DFT results

According to r²SCAN+D4, LiZn2O2(OH) (Cmc21, #36) has a volume of 10 Å³/atom. At the r²SCAN+U level, BeCo2Al6O12 (R-3m) (remark: without LO-TO splitting) shows a highest zone-center phonon frequency of 980 cm-1.